Calculated properties

When a Si vacancy near the interface of nitrided SiO2 on the polar faces of 4H-SiC (3.2 Å into the 4H-SiC from interface 1, the Si face, (0001), of 4H-SiC against nitrided SiO2) is calculated with HISS (remark: one site in one model; the same calculation in HSE06 missed its lab check), the -2/-3 trap level above the valence band edge of 4H-SiC is 3.15 eV.